Calculated properties

Q: What does DFT (r2SCAN) give for IrYb [Pm3̄m]?
A: The interband contribution to ε2 at 0.5 eV is 109, the interband contribution to ε2 at 0.75 eV is 52, the interband contribution to ε2 at 1 eV is 29, the interband contribution to ε2 at 1.25 eV is 17, the interband contribution to ε2 at 1.5 eV is 15 and the interband contribution to ε2 at 2 eV is 11.

Q: What does DFT (r2SCAN) give for La2NiCu3Ge4 [P-4m2]?
A: The interband contribution to ε2 at 3 eV is 11 and the interband contribution to ε2 at 5 eV is 8.6.

Task: estimate the DFT (r2SCAN) result for Zn₄Pd₄La₃ [C2/m].
Answer: interband contribution to ε2 at 3 eV 9.3 and interband contribution to ε2 at 5 eV 4.6

Task: estimate the DFT (r2SCAN) result for Mg₂LaLiGe₂ [P3̄m1].
Answer: interband contribution to ε2 at 0.5 eV 8.0, interband contribution to ε2 at 0.75 eV 14, interband contribution to ε2 at 1 eV 16, interband contribution to ε2 at 1.25 eV 16, interband contribution to ε2 at 1.5 eV 20 and interband contribution to ε2 at 2 eV 18